{"compound": "an As vacancy near the interface of pseudomorphic In0.5Ga0.5As on InP(001)", "system": "3.7 Å into the In0.5Ga0.5As from interface 1, at a site bonded to 2 Ga + 2 In", "method": "TASK", "remark": "one site in one model; shallow levels aren't counted", "lowest-energy charge state with the Fermi level at the In₀.₅Ga₀.₅As valence band edge [e]": 1, "stable charge state at the CBM of In₀.₅Ga₀.₅As [e]": -1}